Computed values

ZrGeSi (#15)
functional: r2SCAN
r2SCAN resistivity of a square wire of width 8 nm at 300 K: 26.4 μΩ·cm

TiZnAl2 (P4/mmm)
functional: r2SCAN
r2SCAN resistivity of a square wire of width 8 nm at 300 K: 22.6 μΩ·cm

Fe2P-type Pd2Ge
functional: r2SCAN
r2SCAN resistivity of a square wire of width 8 nm at 300 K: 29.6 μΩ·cm

CaTaN2 (#166)
functional: r2SCAN
r2SCAN resistivity of a square wire of width 8 nm at 300 K: 63.7 μΩ·cm

HfZr2C3 (P-3m1)
functional: r2SCAN
r2SCAN resistivity of a square wire of width 8 nm at 300 K: 55.4 μΩ·cm

Ti3MoAl2 (#164)
functional: r2SCAN
r2SCAN resistivity of a square wire of width 8 nm at 300 K: 106.3 μΩ·cm

Sc6Ni2Al (Immm)
functional: r2SCAN
r2SCAN resistivity of a square wire of width 8 nm at 300 K: 168.6 μΩ·cm

Sc2BiSe (#166)
functional: r2SCAN
r2SCAN resistivity of a square wire of width 8 nm at 300 K: 57.8 μΩ·cm